First-principles data

Ag2CdSiSTe3 [Cm], Cm ordering, 50% unlike pairs / CAM-B3LYP (remark: doubtful: it includes the strain energy of another functional's geometry) / energy per atom referenced to the Cm-ordered phase with 67% unlike pairs: -8.331 meV/atom
MgAl2Nb6C3 [Cc] / HSE06 (remark: doubtful: it includes the strain energy of another functional's geometry) / energy per atom referenced to the Cm-ordered phase with 67% unlike pairs: 0.055 meV/atom
Li2HgSiSSe3 [Cm], Cm ordering, 50% unlike pairs / PET-OMat-S (machine-learned potential) / energy per atom referenced to the Cm-ordered phase with 67% unlike pairs: 5.226 meV/atom
MgCu2SiSSe3 [Cm], Cm ordering, 50% unlike pairs / r2SCAN / energy per atom referenced to the Cm-ordered phase with 67% unlike pairs: 20.13 meV/atom
Cd3AlGa2Bi3Te3 [Cc] / r2SCANh (remark: doubtful: it includes the strain energy of another functional's geometry) / energy per atom referenced to the Cm-ordered phase with 67% unlike pairs: -0.185 meV/atom
Ag2ZnSiSSe3 [P1] / HSE06 / energy per atom referenced to the Cm-ordered phase with 67% unlike pairs: -33.40 meV/atom
MgHgZn2TeSe3 [P1] / HSE06 / energy per atom referenced to the Cm-ordered phase with 67% unlike pairs: -5.170 meV/atom
FeNb2S6 [Cc] / HSE06+D3(BJ) (remark: doubtful: it includes the strain energy of another functional's geometry) / energy per atom referenced to the Cm-ordered phase with 67% unlike pairs: 2.501 meV/atom
Cd2Zn3SeSTe3 [Cm] / PET-MAD-S 1.6 (machine-learned potential) / energy per atom referenced to the Cm-ordered phase with 67% unlike pairs: -9.211 meV/atom
Cu2HgSiSeTe3 [Cm], Cm order with 50% unlike pairs / PET-MAD-S 1.6 (machine-learned potential) / energy per atom referenced to the Cm-ordered phase with 67% unlike pairs: 75.30 meV/atom
CdZn2HgSe3Te [Cm], Cm ordering, 50% unlike pairs / Stillinger-Weber (force field) / energy per atom referenced to the Cm-ordered phase with 67% unlike pairs: 2.167 meV/atom
Cs3PSeS2 [Cm], Cm order with 33% unlike pairs / PBEsol / energy per atom referenced to the Cm-ordered phase with 67% unlike pairs: 0.503 meV/atom